Computed values

rhombohedral Pb₂CdSnS₄ [R3m] by optB88-vdW -> volume 26 A^3/atom
Sc2YGaN4 [R3m] by PET-OMat-S (machine-learned potential) -> lowest ω_opt(Γ) (< 0 if imaginary) 72.64 cm⁻¹
monoclinic Ba₂SrB₂O₆ [C2/m] by r2SCAN -> average electron effective mass 0.65 m0
BaAg2TiF8 [P2/m], +1.5% biaxial strain in the (100) plane by PBEsol+U -> volume 16 A^3/atom
Mg2CdTi3Ru3Ir3 [Imm2] by r2SCAN -> calculated band gap 0.0 eV
trigonal K₆OPo₂ [P-3m1] by PBEsol -> elastic Debye temperature θD 169.9 K
monoclinic Rb₂PdHg₂Cl₈ [C2/m], +1.5% shear strain between [010] and [001] by HSE06 -> calculated band gap 3.4 eV
tetragonal ordered K₀.₅Na₀.₅CsSe [P4mm] by r²SCAN+D3(BJ) -> orientationally averaged effective hole mass (harmonic average) 1.703 m0, 50th-percentile optical transition energy 5.419 eV
ScCuSnS3 [Cmc21] by HSE06 -> E_form -1.1 eV/atom
monoclinic MgZn₂STeSe [C2] by PBEsol -> volume 24 A^3/atom
Cs2SrZn2Se4 [C2/m] by PBEsol -> VRH shear modulus G 15.47 GPa, isotropic Young's modulus in the Voigt–Reuss–Hill (VRH) scheme 38.36 GPa, VRH Poisson's ratio 0.240, aggregate compressional wave velocity VP 3.037 km s⁻¹, transverse elastic wave velocity in the polycrystal 1.776 km s⁻¹, elastic Debye temperature θD 188.5 K
trigonal BaPBiO₆ [P312] by HSE06 (remark: without LO-TO splitting) -> highest-frequency Γ mode without LO–TO splitting 735 cm⁻¹
monoclinic SrH₂SnO₂BrCl [Cm] by PBEsol -> VRH shear modulus G 13.51 GPa, isotropic Young's modulus in the Voigt–Reuss–Hill (VRH) scheme 34.90 GPa, VRH Poisson's ratio 0.291, aggregate compressional wave velocity VP 3.309 km s⁻¹, transverse elastic wave velocity in the polycrystal 1.795 km s⁻¹
orthorhombic LiInSSe [I2₁2₁2₁], +3% uniaxial strain along [100] by HSE06 -> calculated direct gap Eg,dir 2.875 eV
tetragonal MgTaAu₂ [P4/mmm] by r2SCAN -> basal-plane ρe-ph at 300 K 13.72 μΩ·cm, c-axis electron-phonon resistivity at 300 K 23.42 μΩ·cm, EPC constant λ 0.670, mean free path of electrons at 300 K 6.524 nm
trigonal NaSrRhF₆ [P312] by PET-MAD-S 1.6 (machine-learned potential) -> K0 57 GPa